Simulation summary

## MnPdGe, (10-10) film, about 10 Å thick, with Hf for the outermost Pd
GGA-PBEsol results
E_vac − EF: 3.77 eV

## Pb₂Pd(101) slab (space group I4/mcm, tetragonal), 11.1 Å film
r²SCAN results
E_vac − EF: 4.03 eV